Calculations on BaAu2AlSn (P4/nmm, tetragonal) with SOGGA11 yield a density of states within about 0.4 eV of the Fermi level of 0.472 states/eV per atom.